HSE06 (partly with r²SCAN force constants) + T-matrix and Boltzmann transport run on zinc-blende InP (F-43m), Ca on In's site, charge -1, no free-carrier scattering, 1e20 defects/cm³ (remark: the same calculation in r2SCAN missed its lab check on dopants that give free carriers; the defect's scattering is probably a little low) finished: mean phonon-defect scattering rate (0.5 THz) = 0.13 ns⁻¹, mean phonon-defect scattering rate (1 THz) = 3.1 ns⁻¹, mean phonon-defect scattering rate (1.5 THz) = 38 ns⁻¹, mean phonon-defect scattering rate (2 THz) = 53 ns⁻¹, mean phonon-defect scattering rate (3 THz) = 26 ns⁻¹